{"compound": "Mo", "space_group": "Im-3m, cubic", "system": "self-supporting film (orientation (110), thickness 2.9 nm), slab of 13 atomic layers, ordered F adlayer (7.1 atoms/nm²) on the top surface", "method": "r²SCAN", "adsorbate height h_F measured from the film's topmost atom [angstrom]": 1.53, "shortest F–Mo adsorbate–substrate distance [angstrom]": 2.10}